Calculated properties

Calculations on a Mn$_{2}$FePtNi$_{2}$(110) slab (P4mm) (3.8 Å thick layer) with hybrid DFT (HSE06) (remark: doubtful: it includes the strain energy of another functional's geometry) yield a γ$_{surf}$ of 1.70 J m⁻².
With DFT-PBEsol, we obtain for an YAgSi(001) slab (Pnma) (11.9 Å thick layer) a γ$_{surf}$ of 1.69 J m⁻².
With hybrid DFT (HSE06), we obtain for the (100) surface of LaAg2Al2 (P4/nmm) (6.6 Å film) (remark: doubtful: it includes the strain energy of another functional's geometry) a γ$_{surf}$ of 1.18 J m⁻².
With HISS, we obtain for the (11-20) surface of KNaTeBr6 (P312) (11.0 Å film) (remark: doubtful: it includes the strain energy of another functional's geometry) a γ$_{surf}$ of 0.21 J m⁻².
Calculations on the (010) surface of Mg2ZnSi (Amm2) (9.7 Å film) with DFT (r2SCAN) yield a γ$_{surf}$ of 0.95 J m⁻².
With PET-OMat-S (machine-learned potential), we obtain for a Hf$_{5}$PtZn$_{4}$(101) slab (P4/mmm) (9.7 Å thick layer) a γ$_{surf}$ of 1.62 J m⁻².
Calculations on an InGa$_{2}$P$_{3}$(100) slab (C2/m) (11.9 Å thick layer) with r2SCAN+D3(BJ) (remark: doubtful: it includes the strain energy of another functional's geometry) yield a γ$_{surf}$ of 1.00 J m⁻².
With PET-OMat-S (machine-learned potential), we obtain for a Sr$_{2}$Ca$_{2}$Zn$_{3}$(10$\bar{1}$1) slab (R$\bar{3}$m) (8.9 Å thick layer) a γ$_{surf}$ of 0.47 J m⁻².
With PET-MAD-S 1.6 (machine-learned potential), we obtain for a Ba$_{2}$MgH$_{6}$(111) slab (Fm$\bar{3}$m) (18.4 Å thick layer) a γ$_{surf}$ of 0.32 J m⁻².
With DFT (r2SCAN), we obtain for the (10-10) surface of PbSe (P63/mmc) (7.3 Å film) a γ$_{surf}$ of 0.27 J m⁻².
Calculations on a RuO$_{3}$(11$\bar{2}$0) slab (P6$_{3}$22) (9.4 Å thick layer) with HSE12 (remark: doubtful: it includes the strain energy of another functional's geometry) yield a γ$_{surf}$ of 0.03 J m⁻².
Calculations on an Y$_{3}$Cu$_{4}$Zn$_{2}$(110) slab (C2/m) (15.5 Å thick layer) with HISS (remark: doubtful: it includes the strain energy of another functional's geometry) yield a γ$_{surf}$ of 1.20 J m⁻².
Calculations on a MgSn$_{5}$(10$\bar{1}$0) slab (P$\bar{6}$2m) (9.8 Å thick layer) with DFT (r2SCAN) yield a γ$_{surf}$ of 0.24 J m⁻².
Calculations on the (100) surface of Zr4PtZn (C2/m) (10.9 Å film) with DFT (r2SCAN) (remark: doubtful: it includes the strain energy of another functional's geometry) yield a γ$_{surf}$ of 2.14 J m⁻².
With PET-OMat-S (machine-learned potential), we obtain for the (11-20) surface of CoPt2Ni (R-3m) (4.0 Å film) a γ$_{surf}$ of 2.12 J m⁻².
Calculations on an Y$_{2}$Rh$_{3}$Si(10$\bar{1}$0) slab (P6$_{3}$/mmc) (9.5 Å thick layer) with SG4 (remark: doubtful: it includes the strain energy of another functional's geometry) yield a γ$_{surf}$ of 1.92 J m⁻².